We ran r²SCAN on orthorhombic TaFeRhPt [Pmmm] and found that its mean Bader charge (Ta) is 1.50 e, its mean Bader charge (Fe) is 0.32 e, its mean Bader charge (Rh) is -0.66 e and its mean Bader charge (Pt) is -1.16 e.
When orthorhombic GdAsTe [Pnma] is calculated with r²SCAN+rVV10, the mean Bader charge (Gd) is 1.67 e, the mean Bader charge (As) is -0.62 e and the mean Bader charge (Te) is -1.05 e.
When cubic ScPdAuZn [F-43m] is calculated with r²SCAN, the mean Bader charge (Sc) is 1.67 e, the mean Bader charge (Pd) is -0.83 e, the mean Bader charge (Au) is -1.15 e and the mean Bader charge (Zn) is 0.31 e.
We ran r²SCAN on Pd6AuIn [C2/m] and found that its mean Bader charge (Pd) is -0.12 e, its mean Bader charge (Au) is -0.18 e and its mean Bader charge (In) is 0.87 e.
When Cs5CoO2Te [P4/mmm] is calculated with r²SCAN+rVV10, the mean Bader charge (Cs) is 0.74 e, the mean Bader charge (Co) is 0.35 e, the mean Bader charge (O) is -1.31 e and the mean Bader charge (Te) is -1.44 e.
We ran r²SCAN on tetragonal TiCo4Ga5 [P4/mmm] and found that its mean Bader charge (Ti) is 0.95 e, its mean Bader charge (Co) is -0.34 e and its mean Bader charge (Ga) is 0.08 e.
When tetragonal In2SnBi [P4mm] is calculated with r²SCAN+rVV10, the mean Bader charge (In) is 0.05 e, the mean Bader charge (Sn) is -0.02 e and the mean Bader charge (Bi) is -0.09 e.
When Sr2Ag3In4Ga [P-4m2] is calculated with r²SCAN, the mean Bader charge (Sr) is 1.41 e, the mean Bader charge (Ag) is -0.70 e, the mean Bader charge (In) is -0.10 e and the mean Bader charge (Ga) is -0.32 e.